PBE0-D3(BJ)/SMD//B3LYP-D4 predicts that the aqueous cleavage of the Ga-As bond of GaCl2(H2O)-AsH2 (a cluster model of GaAs) by HCl (3 further explicit waters, etchant at 1 mol/L, its parts already together, a path on which the metal first binds the new group) (remark: this method missed its lab check; includes the metal's uptake of water; the metal may hold too few waters) has a G(INT2) − G(separated reactants) at 25 °C (bond intact, new non-aqua ligand on the metal) of 3.8 kJ mol⁻¹. LC-ωPBE-D3(BJ)/SMD//B3LYP-D4 predicts that the Si–O bond-breaking reaction of the SiO₂ model cluster Si(OSiH₃)₂(OH)-OSiH₃ with HF and HCl in water (reactants plus 3 explicit H2O, preformed etchant complex conc. 1 M, associative mechanism) (remark: this method missed its lab check) has a free energy of intermediate 2 (an adduct) with respect to the isolated reactants at 25 °C of 56.4 kJ mol⁻¹ and a Gibbs free energy change at 25 °C from the isolated reactants to the third transition state (transfer of hydrogen) of 52.8 kJ mol⁻¹. ωB97M-V/C-PCM//B3LYP-D4 predicts that the aqueous cleavage of the Si-O bond of SiF3-OB(OH)3⁻ (a cluster model of borosilicate glass) by HF with H3O⁺ (reactants plus 3 explicit H2O, preformed etchant complex conc. 1 M, associative mechanism) (remark: this method missed its lab check) has a free energy of intermediate 2 (an adduct) with respect to the isolated reactants at 25 °C of -55.0 kJ mol⁻¹. r2SCAN-D4/SMD//B3LYP-D4 predicts that the oxidation of the Ge–Si bond in the SiGe cluster model Ge(SiH₃)₃-SiH₃ by HO₂⁻ in water (3 additional explicit water molecules, 1 M etchant, stepwise oxidation) (remark: this method missed its lab check) has a free energy of INT2 (bond broken, no replacement group bound) with respect to the isolated reactants at 25 °C of 1.3 kJ mol⁻¹.